{"formula": "(V_O + H) complex near the SiO2/4H-SiC interface, polar faces", "case": "a-SiO2, 3.1 Å from interface 1 with the Si-terminated (0001) face of 4H-SiC", "xc": "DFT-r2SCAN", "remark": "one site in one model; one charge is only metastable; its rebonding leaves an atom further out short of a bond; the same calculation in HSE06 missed its lab check", "transition level above valence band of 4H-SiC (0/-1) [eV]": 2.77}